Simulation summary

periclase (MgO), substitutional iron on the magnesium site, net spin 4 μB at charge +2 and 5 μB at charge +1 | HISS (remark: this method missed its lab check) | ε(2+/+) − E_v 0.39 eV | E_c − ε(2+/+) 7.42 eV; vs expt.: MgO (Fm-3m): defect level below the conduction band 3.31 eV (for Fe, donor, Fe2+ to Fe3+ on Mg site, thermal ionisation, bulk), defect level below the conduction band 3.3 eV (single crystal, for Fe, donor, Fe2+/Fe3+ on Mg site, high-temperature conductivity)
pre-reaction complex of the gas-phase protolysis Ta(CH3O)4(OH) + H2O → Ta(CH3O)3(OH)2 + CH3OH, singlet | PBE0-D3(BJ)//ωB97X-D3(BJ) (remark: not checked against measurements) | ΔH(298 K) relative to separated reactants -39.5 kJ/mol
clean Pt(111) surface, surface Pt atom (bonded to 9 Pt, and to Cl and Hf of the adsorbate; 0.1 Å above the adsorbate-free surface's top heavy atom) beside intact adsorbed HfCl4, coverage 0.94 per nm² | r2SCAN+rVV10 | min. Pt-Pt bond distance 2.75 angstrom | length of the longest platinum–platinum bond 2.93 angstrom | Pt(surface)-Cl(adsorbate) bond distance 2.55 angstrom | Pt(surface)-Hf(adsorbate) bond distance 2.95 angstrom
α-cristobalite SiO2(101) with a single-silanol density of 4.9 nm⁻², loss peak (mostly the O-H stretch of OH bonded to Zr; the higher in wavenumber of 2 such) in the infrared difference spectrum (after less before, reacting groups only, field normal to the surface, 20 cm-1 line width) of the step Zr-O-H* + HfCl4 → Zr-O-HfCl3* + HCl (earlier: ZrCl4 binds at O-H and loses Cl as HCl, then H2O replaces the grafted group's Cl with OH, releasing HCl (three times)), 1.6 nm² cell | r2SCAN+rVV10 (remark: not checked against measurements; the product may have lower forms) | IR int. loss (normalized per cell, height-matched single line) 120 km/mol